Calculations on a NH-decorated S vacancy near the interface of amorphous HfO2 on a MoS2 monolayer (1.5 Å from interface 1, on the MoS2 monolayer side) with r²SCAN+rVV10 (remark: one site in one model; the passivant doesn't stay bonded at the defect; includes a wider rearrangement of the stack; the same calculation in HSE06 missed its lab check) yield a transition level above valence band of monolayer MoS2 (+2/+1) of 0.09 eV and a transition level above valence band of monolayer MoS2 (+1/0) of 0.43 eV.
Calculations on an O vacancy with added 2 H near the interface of amorphous Al2O3 on monolayer MoS2 (1.5 Å into the amorphous Al2O3 from interface 1) with HSE06+D3(BJ) (remark: one site in one model; the passivant doesn't stay bonded at the defect; includes a wider rearrangement of the stack; an unsure charge correction; this method missed its lab check) yield a transition level above valence band of monolayer MoS2 (+4/+2) of 1.75 eV.
With HSE06+D3(BJ), we obtain for an O dangling bond (backed by one Si) near the interface of amorphous SiO2 on monolayer MoS2 (at a depth of 1.1 Å in amorphous SiO2 from interface 1) (remark: one site in one model; a metastable level; this method missed its lab check) a transition level above valence band of monolayer MoS2 (0/-1) of 0.14 eV.